* GaAlAsP in R3m: r2SCAN bulk modulus 81 GPa
* Y2O2(CN2) in P-3m1: r2SCAN bulk modulus 130 GPa
* Cd₄TeSeS₂ in I4̄2m: r²SCAN+rVV10 bulk modulus 55 GPa
* SrAgScTe₃ in Cmcm: r²SCAN+rVV10 bulk modulus 45 GPa